First-principles data

## W2Te3S in Cm, sheet, 2 layers
r2SCAN+rVV10 results
average nearest-neighbor distance ⟨dNN⟩: 2.563 angstrom
thickness between the outermost atoms: 11.05 angstrom
average layer spacing d_avg: 7.197 angstrom

## orthorhombic NbWTi2O8 (niobium tungsten titanium oxide) in Immm, no. 71, (001) surface plane, 6.8 Å film
r2SCAN results
average nearest-neighbor distance ⟨dNN⟩: 1.911 angstrom
slab thickness between the outermost nuclei: 6.346 angstrom
shortest nearest-neighbor distance: 1.863 angstrom

## tetragonal intermetallic ScNbGa2(110) surface in P4/mmm, no. 123, 6.1 Å film
PBEsol results
average nearest-neighbor distance ⟨dNN⟩: 2.820 angstrom
slab thickness between the outermost nuclei: 4.476 angstrom
shortest nearest-neighbor distance: 2.761 angstrom

## rhombohedral BiSbSe2Te in R3m, no. 160, two-dimensional (2D) nanosheet, 2 layers
r2SCAN+D3(BJ) results
average nearest-neighbor distance ⟨dNN⟩: 2.898 angstrom
thickness between the outermost atoms: 17.12 angstrom
average layer spacing d_avg: 9.920 angstrom

## WC-type MoC(11-20) surface, 7.3 Å film
PBE results
average nearest-neighbor distance ⟨dNN⟩: 2.116 angstrom
slab thickness between the outermost nuclei: 5.641 angstrom
shortest nearest-neighbor distance: 2.029 angstrom

## cubic ZrPtSi (zirconium platinum silicide) in F-43m, no. 216, (110) surface plane, 10.7 Å film
PBEsol results
average nearest-neighbor distance ⟨dNN⟩: 2.546 angstrom
slab thickness between the outermost nuclei: 8.720 angstrom
shortest nearest-neighbor distance: 2.438 angstrom

## orthorhombic TaGe2 (tantalum germanide) in Fddd, no. 70, (001) surface plane, 11.1 Å film
PBEsol results
average nearest-neighbor distance ⟨dNN⟩: 2.594 angstrom
slab thickness between the outermost nuclei: 9.318 angstrom
shortest nearest-neighbor distance: 2.536 angstrom

## trigonal Cd2SeTe(11-20) surface in P3m1, no. 156, 6.7 Å film
PBEsol results
average nearest-neighbor distance ⟨dNN⟩: 2.640 angstrom
slab thickness between the outermost nuclei: 5.007 angstrom
shortest nearest-neighbor distance: 2.570 angstrom

## monoclinic intermetallic PtCu3(010) surface in C2/m, no. 12, 5.4 Å film
PBEsol results
average nearest-neighbor distance ⟨dNN⟩: 2.482 angstrom
slab thickness between the outermost nuclei: 3.939 angstrom
shortest nearest-neighbor distance: 2.467 angstrom

## Mg2Ge (magnesium germanide), (111)-oriented slab, about 11 Å thick, with Ca for the outermost Mg
PBEsol results
average nearest-neighbor distance ⟨dNN⟩: 2.785 angstrom
thickness between the outermost atoms: 9.805 angstrom
first-neighbor distance from a substitutional site to the film's host atoms: 2.862 angstrom

## Ti2SeS in P-6m2, (11-20) surface, 8.2 Å film
PBEsol results
average nearest-neighbor distance ⟨dNN⟩: 2.402 angstrom
slab thickness between the outermost nuclei: 7.089 angstrom
shortest nearest-neighbor distance: 2.293 angstrom

## orthorhombic Pt2GeSi(100) surface in Pmn21, no. 31, 7.3 Å film
PBE results
average nearest-neighbor distance ⟨dNN⟩: 2.421 angstrom
slab thickness between the outermost nuclei: 5.887 angstrom
shortest nearest-neighbor distance: 2.358 angstrom

## rhombohedral InAlN2 (indium aluminum nitride) in R3m, no. 160, (11-20) surface plane, 8.3 Å film
r2SCAN results
average nearest-neighbor distance ⟨dNN⟩: 1.912 angstrom
slab thickness between the outermost nuclei: 7.008 angstrom
shortest nearest-neighbor distance: 1.803 angstrom

## InP (indium phosphide), (110)-oriented slab, about 8 Å thick, with Ga for the outermost In
PBEsol results
average nearest-neighbor distance ⟨dNN⟩: 2.502 angstrom
thickness between the outermost atoms: 5.837 angstrom
first-neighbor distance from a substitutional site to the film's host atoms: 2.426 angstrom

## orthorhombic V2RuCoGe2 (vanadium ruthenium cobalt germanide) in Pmn21, no. 31, (100) surface plane, 5.7 Å film
PBEsol results
average nearest-neighbor distance ⟨dNN⟩: 2.364 angstrom
slab thickness between the outermost nuclei: 4.951 angstrom
shortest nearest-neighbor distance: 2.280 angstrom

## monoclinic Be2CdZnTe3Se(010) surface in Cm, no. 8, 4.1 Å film
PBEsol results
average nearest-neighbor distance ⟨dNN⟩: 2.334 angstrom
slab thickness between the outermost nuclei: 3.080 angstrom
shortest nearest-neighbor distance: 2.151 angstrom

## tetragonal Ti2N (titanium nitride) in I41/amd, no. 141, (001) surface plane, 4.4 Å film
LDA results
average nearest-neighbor distance ⟨dNN⟩: 2.059 angstrom
slab thickness between the outermost nuclei: 2.480 angstrom
shortest nearest-neighbor distance: 2.055 angstrom

## monoclinic Sn2S3Se in Cm, no. 8, two-dimensional (2D) nanosheet, 4 layers
r2SCAN+D3(BJ) results
average nearest-neighbor distance ⟨dNN⟩: 2.592 angstrom
thickness between the outermost atoms: 21.23 angstrom
average layer spacing d_avg: 6.051 angstrom

## orthorhombic Ba3LaAs2 (barium lanthanum arsenide) in Immm, no. 71, (100) surface plane, 7.0 Å film
PBEsol results
average nearest-neighbor distance ⟨dNN⟩: 3.161 angstrom
slab thickness between the outermost nuclei: 6.258 angstrom
shortest nearest-neighbor distance: 3.019 angstrom

## hexagonal WN(11-20) surface in P-6m2, no. 187, 7.1 Å film
PBEsol results
average nearest-neighbor distance ⟨dNN⟩: 2.120 angstrom
slab thickness between the outermost nuclei: 5.540 angstrom
shortest nearest-neighbor distance: 2.083 angstrom

## orthorhombic Hf2TiCN2(010) surface in Imm2, no. 44, 6.8 Å film
PBE results
average nearest-neighbor distance ⟨dNN⟩: 2.176 angstrom
slab thickness between the outermost nuclei: 4.607 angstrom
shortest nearest-neighbor distance: 2.078 angstrom

## NaNO2 in Imm2, (010) surface, 8.2 Å film
PBE results
average nearest-neighbor distance ⟨dNN⟩: 1.561 angstrom
slab thickness between the outermost nuclei: 7.538 angstrom
shortest nearest-neighbor distance: 1.251 angstrom

## trigonal CdHg2SeTe2(11-20) surface in P3m1, no. 156, 6.9 Å film
r2SCAN results
average nearest-neighbor distance ⟨dNN⟩: 2.713 angstrom
slab thickness between the outermost nuclei: 5.088 angstrom
shortest nearest-neighbor distance: 2.605 angstrom

## rhombohedral intermetallic CaZrBi2(11-20) surface in R-3m, no. 166, 6.5 Å film
PBE results
average nearest-neighbor distance ⟨dNN⟩: 3.027 angstrom
slab thickness between the outermost nuclei: 4.868 angstrom
shortest nearest-neighbor distance: 2.942 angstrom

## pyrite-type PtP2(001) surface in Pa-3, no. 205, 11.4 Å film
PBEsol results
average nearest-neighbor distance ⟨dNN⟩: 2.239 angstrom
slab thickness between the outermost nuclei: 9.662 angstrom
shortest nearest-neighbor distance: 2.179 angstrom

## trigonal SnGe4C(11-20) surface in P3m1, no. 156, 5.9 Å film
PBE results
average nearest-neighbor distance ⟨dNN⟩: 2.272 angstrom
slab thickness between the outermost nuclei: 5.151 angstrom
shortest nearest-neighbor distance: 1.501 angstrom

## orthorhombic TaNi3(001) surface, 9.0 Å film
r2SCAN results
average nearest-neighbor distance ⟨dNN⟩: 2.469 angstrom
slab thickness between the outermost nuclei: 7.264 angstrom
shortest nearest-neighbor distance: 2.445 angstrom

## rhombohedral InAl4P3As2(11-20) surface in R3m, no. 160, 4.0 Å film
PBE results
average nearest-neighbor distance ⟨dNN⟩: 2.357 angstrom
slab thickness between the outermost nuclei: 2.674 angstrom
shortest nearest-neighbor distance: 2.303 angstrom

## TiSiO4 in Cmmm, (100) surface, 9.4 Å film
PBE results
average nearest-neighbor distance ⟨dNN⟩: 1.791 angstrom
slab thickness between the outermost nuclei: 8.780 angstrom
shortest nearest-neighbor distance: 1.699 angstrom

## monoclinic HfPtSe2Te2 in Pm, no. 6, two-dimensional (2D) nanosheet, 2 layers
PBE+D3(BJ) results
average nearest-neighbor distance ⟨dNN⟩: 2.625 angstrom
thickness between the outermost atoms: 9.934 angstrom
average layer spacing d_avg: 6.272 angstrom

## tetragonal intermetallic Fe2CoAl(110) surface in P4/mmm, no. 123, 7.7 Å film
PBEsol results
average nearest-neighbor distance ⟨dNN⟩: 2.391 angstrom
slab thickness between the outermost nuclei: 6.093 angstrom
shortest nearest-neighbor distance: 2.343 angstrom

## YSc2N3 in Immm, (010) surface, 4.6 Å film
PBEsol results
average nearest-neighbor distance ⟨dNN⟩: 2.151 angstrom
slab thickness between the outermost nuclei: 2.560 angstrom
shortest nearest-neighbor distance: 2.098 angstrom